First-principles data

At the TM level, Au_In in D019 InTi3 (P63/mmc, No. 194) (1 in 6) shows a DOS near EF (about ±0.4 eV) of 1.293 states/eV per atom.
According to HSE06, a neutral Cu-on-Zn antisite (10-fold site) in Cu4Zn8Sn (C2/m) (26-atom cell, from the pure elements) (remark: doubtful: it includes the strain energy of another functional's geometry) has an E_form of -0.2 eV.